First-principles data

Compound	Case	Functional	Remark	Log10 of the reaction probability per collision from the gas (300 °C, if the layer doesn't block it)
reaction Ru(cymene)(chd)* → Ru(cyclo[CH2CHCHCHCHCH])(cymene)* + H* on Ru(10-15) precovered with 5.9 NH per nm²	1.69 nm² cell, chd: 1,3-cyclohexadiene, cymene: p-cymene	harmonic transition-state theory on rev-vdW-DF2	this method missed its lab check on clean surfaces' barriers; the layer rearranges into a higher form than its reference, and a lower one may exist; the search may have missed a lower arrangement of the layer; may be too fast, as any rise to the separated fragments isn't counted	0.0
the reaction CH3CH(CH3)OH* → CH3CH(CH3)O* + H* on Mo(110) precovered with 1.7 C6H6 per nm²	1.75 nm² cell	harmonic transition-state theory on r2SCAN+rVV10//rev-vdW-DF2	the same calculation in rev-vdW-DF2 missed its lab check on clean surfaces' barriers; any barrier to entering the layer is left out; may be too fast, as any rise to the separated fragments isn't counted	0.0
the reaction SiH(CH3)3* → SiH(CH3)2* + CH3* on Ir(111) precovered with 7.8 CH3 per nm²	1.03 nm² cell	harmonic transition-state theory on RPBE//rev-vdW-DF2	only an estimate, as no saddle converged; may be too fast, as any rise to the separated fragments isn't counted	-38.5